Calculated properties

Within PET-OMat-S (machine-learned potential), v(Nb) (q = 0) (site 5 of 5) in InPd3Nb12 (Pmmm, no. 47) (32-atom cell, μi = μi(pure element)) is found to have an energy of formation of 2.33 eV.
A neutral Mo-on-Ti antisite in TiTa3Mo4 (P4/mmm) (32-atom cell, from the pure elements) was studied in hybrid DFT (HSE06) (remark: doubtful: it includes the strain energy of another functional's geometry), where its energy of formation equals -0.49 eV.
Within DFT (r2SCAN), v(Ga) (q = 0) in GaCuPt2 (I4/mmm, no. 139) (32-atom cell, μi = μi(pure element)) is found to have an energy of formation of 2.49 eV.
Within PET-OMat-S (machine-learned potential), Rh(Y) (q = 0) in Rh3Y2Si (P63/mmc, no. 194) (36-atom cell, μi = μi(pure element)) is found to have an energy of formation of 1.15 eV.
A neutral Tl vacancy in TlO3Cl (R3m) (35-atom cell, from the pure elements) was studied in SevenNet-0 (machine-learned potential) (remark: doubtful: it relaxed to a cell whose proportions differ from the given one's by over 8%), where its energy of formation equals 1.87 eV.
A neutral In vacancy (next to 3 As and 1 Sb) in In3AlAs3Sb (Pmm2) (32-atom cell, from the pure elements) was studied in hybrid DFT (HSE06) (remark: doubtful: it includes the strain energy of another functional's geometry), where its energy of formation equals 4.00 eV.
Within SevenNet-0 (machine-learned potential), Fe(Si) (q = 0) (next to 1 Fe, 6 Mn and 6 Si) in FeMn3Si4 (R3, no. 146) (32-atom cell, μi = μi(pure element)) is found to have an energy of formation of 1.45 eV.
A neutral Ta-on-Zr antisite (site 3 of 3) in Zr3TaWC5 (Cm) (30-atom cell, from the pure elements) was studied in PET-OMat-S (machine-learned potential), where its energy of formation equals 0.50 eV.
H(i) (q = 0) in GaCrMg14 (P-6m2, no. 187) (32-atom cell, μi = μi(pure element)) was studied in MACE-MPA-0 (machine-learned potential), where its energy of formation equals -0.15 eV.
Pd(Ni) (q = 0) (11-fold site) in Ni3PdZr3As4 (Pm, no. 6) (33-atom cell, μi = μi(pure element)) was studied in r²SCAN+rVV10 (remark: doubtful: it includes the strain energy of another functional's geometry), where its energy of formation equals -0.16 eV.
V(Si) (q = 0) (site 1 of 3) in SiGe (P63mc, no. 186) (supercell size: 36 atoms, chemical potential limit: Ge-rich) was studied in DFT (PBEsol) (remark: doubtful), where its energy of formation equals 2.02 eV.
Within DFT (PBEsol), a neutral Pd vacancy (site 4 of 4) in Ti2VPd9 (P4/mmm) (48-atom cell, from the pure elements) is found to have an energy of formation of 2.28 eV.
Within PET-OMAD-S (machine-learned potential), As(Cu) (q = 0) (4-fold site) in Cu3MgBa2As4 (P-4m2, no. 115) (30-atom cell, μi = μi(pure element)) is found to have an energy of formation of 1.32 eV.
Within DFT-LDA, a neutral Te-on-Se antisite in Mo2S2SeTe (R3m) (24-atom cell, from the pure elements) (remark: doubtful: it includes the strain energy of another functional's geometry) is found to have an energy of formation of 0.64 eV.
Within MS-PBEl, a neutral Pt vacancy (5-fold site) in La2Pt3SnSi4 (P-4m2) (30-atom cell, from the pure elements) (remark: doubtful: it includes the strain energy of another functional's geometry) is found to have an energy of formation of 2.08 eV.
Within DFT (PBEsol), a neutral Bi vacancy in ScBi2S4Br (C2/m) (48-atom cell, from the pure elements) (remark: doubtful: it relaxed to a cell whose proportions differ from the given one's by over 8%) is found to have an energy of formation of 4.14 eV.